LaMnAsO6 (space group P312)
functional: r²SCAN
E_form: -2.4 eV atom⁻¹

MnTiO2F2 (space group Pmmm)
functional: r²SCAN+U
E_form: -3.0 eV atom⁻¹

CeNiP (space group P63/mmc)
functional: r²SCAN
E_form: -1.3 eV atom⁻¹

FeVO4·H2O (space group P-1)
functional: GGA-PBE
E_form: -1.6 eV atom⁻¹

LiO3 (space group Fdd2)
functional: r²SCAN
E_form: -0.6 eV atom⁻¹

ReCoOsB2 (space group Imm2)
functional: r²SCAN
E_form: -0.1 eV atom⁻¹

Ba2Sn3O7(OH)2 (space group P-1)
functional: r²SCAN+rVV10
E_form: -2.1 eV atom⁻¹

Mn5Ge3 (space group P63/mcm)
functional: r²SCAN
E_form: -0.2 eV atom⁻¹